{"formula": "AlF₃", "sg": "Cmmm", "xc": "DFT (r2SCAN)", "net magnetic moment μ [μB per atom]": 0.0}
{"formula": "VMnLiO₄", "sg": "Imma", "xc": "r2SCAN+U", "mass per unit volume [g/cm^3]": 3.98, "E_compound − E_competing phases [meV/atom]": 15}
{"formula": "IrCo₃", "sg": "P6₃/mmc", "xc": "DFT (r2SCAN)", "heat of formation [eV per atom]": 0.0}
{"formula": "Pb₃Pd", "sg": "Cmce", "xc": "DFT (r2SCAN)", "heat of formation [eV per atom]": -0.2}
{"formula": "KTaO₅Te", "sg": "C2/m", "xc": "DFT (r2SCAN)", "volume [Å³/atom]": 17}
{"formula": "RuCoSr₂O₆", "sg": "Cmc2₁", "xc": "r2SCAN+U", "mass per unit volume [g/cm^3]": 5.88, "E_compound − E_competing phases [meV/atom]": 21}
{"formula": "Hf₂BiLiS₆", "sg": "C2/m", "xc": "r2SCAN+rVV10", "mass per unit volume [g/cm^3]": 5.74, "E_compound − E_competing phases [meV/atom]": 28, "cohesive energy Ec [eV per atom]": 5.02}
{"formula": "Ir₃Os₃Th₂Si₄", "sg": "P6/mmm", "xc": "DFT (r2SCAN)", "heat of formation [eV per atom]": -0.8}
{"formula": "CrVB₂O₆", "sg": "R3̄", "xc": "DFT (r2SCAN)", "computed minimum direct band gap [eV]": 1.07}
{"formula": "ThCdF₆", "sg": "Pmma", "xc": "DFT (r2SCAN)", "computed minimum direct band gap [eV]": 5.85}
{"formula": "cubic perovskite RbHgF3", "sg": "Pm-3m", "xc": "DFT (r2SCAN)", "mass per unit volume [g/cm^3]": 6.09, "E_compound − E_competing phases [meV/atom]": 11, "cohesive energy Ec [eV per atom]": 2.93}
{"formula": "Pb₂CaAs₂", "sg": "R3̄m", "xc": "r2SCAN+rVV10", "heat of formation [eV per atom]": -0.7}